{"compound": "GeSi3", "space_group": "P-4m2", "system": "interstitial Ni, an ordered alloy", "method": "DD-RSH-CAM", "distance from the Ni atom to its nearest neighbour, Si (charge +1) [Å]": 2.32, "distance from the Ni atom to its nearest neighbour, Si (charge 0) [Å]": 2.27}
{"compound": "diamond cubic Si", "space_group": "Fd-3m", "system": "Ni on Si's site", "method": "HSE06", "distance from the Ni atom to its nearest neighbour, Si (charge 0) [Å]": 2.22, "displacement of the Ni atom from the lattice site (charge 0) [Å]": 0.24, "distance from the Ni atom to its nearest neighbour, Si (charge -1) [Å]": 2.22, "displacement of the Ni atom from the lattice site (charge -1) [Å]": 0.19}
{"compound": "beta-silicon carbide", "system": "Ni_C", "method": "r²SCAN", "remark": "this charge state isn't settled", "distance from the Ni atom to its nearest neighbour, Si (charge +2) [Å]": 2.12, "displacement of the Ni atom from the lattice site (charge +2) [Å]": 1.38, "distance from the Ni atom to its nearest neighbour, C (charge +1) [Å]": 2.08, "displacement of the Ni atom from the lattice site (charge +1) [Å]": 1.53, "distance from the Ni atom to its nearest neighbour, Si (charge 0) [Å]": 2.05, "displacement of the Ni atom from the lattice site (charge 0) [Å]": 0.30}